formula & symmetry & method & remark & ω_max(Γ) [cm⁻¹] & measured \\
\hline
Cu2O & Fm-3m, No. 225 & MACE-MPA-0 (machine-learned potential) & without LO-TO splitting & 116 & Cu2O (Pn-3m): highest zone-centre phonon 79 meV (Γ4- (Γ15-) mode) \\